Compound	System	Theory	Result
zircon-type HfSiO4	substitutional nickel impurity at the silicon site (Ni_Si)	r²SCAN	Bader charge of the Ni atom (defect charge -1) 1.52 e; Bader charge of the Ni atom (defect charge -2) 1.26 e; Bader charge of the Ni atom (defect charge -3) 0.85 e; Bader charge of the Ni atom (defect charge -4) 0.35 e
NiF2(110)	top Ni atom (originally bonded to 5 F) carrying 1 HCOO (the surface has 1 F fewer), 1.20 nm² cell	r²SCAN+rVV10	Bader charge of the Ni atom 1.46 e; total Bader charge of the ligands -0.67 e; outward displacement of the Ni atom 0.07 Å; length of the Ni atom's shortest bond to the surface 2.01 Å; number of the Ni atom's remaining bonds to the surface 5